Computed values

Calculations on Sc-site Al at the [001] symmetric tilt Σ5 (310) boundary in the L1₂ intermetallic Al3Sc (one antisite atom per 1.06 nm²) with GGA-PBEsol (remark: not checked against measurements) yield a segregation energy at the most stable site, relative to a substitutional site in bulk Al3Sc (negative = favorable segregation) of -0.95 eV.
With r²SCAN, we obtain for Si in place of Sc at the Al3Sc(111) / TaN(0001) (WC-type, Ta-terminated) coincidence interface (substituting for Sc 1.4 Å from the interface plane, one solute atom per 0.87 nm², matched at 1:4 surface cells, rotated by 0°, TaN strained by -1.6% and -1.6%) (remark: not checked against measurements; an idealized interface, with no sites tried inside the TaN) a ΔE_seg from a substitutional site in bulk Al3Sc (negative = attractive) of -1.18 eV.
With r²SCAN, we obtain for Cu substituting for Sc at the coincidence interface of Al3Sc(111) with Ti-terminated TiN(111) (substituting for Sc 2.9 Å from the interface plane, one solute atom per 0.87 nm², matched at 1:4 surface cells, rotated by 0°, TiN strained by -3.4% and -3.4%) (remark: not checked against measurements; an idealized interface, with no sites tried inside the TiN) a ΔE_seg from a substitutional site in bulk Al3Sc (negative = attractive) of -0.09 eV.
With r²SCAN, we obtain for the S_Sc substitutional defect at the coincidence interface between Al3Sc(111) and O-terminated SiO2(0001) (α-quartz) (one solute atom per 0.87 nm², matched at 3:4 surface cells, rotated by 30°, SiO2 strained by 1.7% and 1.7%) (remark: not checked against measurements; an idealized interface, with no sites tried inside the SiO2; the partner has distorted; a lower structure may exist; the solute relaxes over 1 Å off that site) a segregation energy at the most stable site, relative to a substitutional site in bulk Al3Sc (negative = favorable segregation) of -3.26 eV.
Calculations on Si substituting for Al at the coincidence interface of Al3Sc(111) with two sheets of graphene (one solute atom per 0.87 nm², matched at 3:16 surface cells, rotated by 30°, graphene strained by 1.8% and 1.8%) with RPBE+D4 (remark: not checked against measurements; an idealized interface, with no sites tried inside the graphene) yield a segregation energy at the most stable site, relative to a substitutional site in bulk Al3Sc (negative = favorable segregation) of -0.46 eV.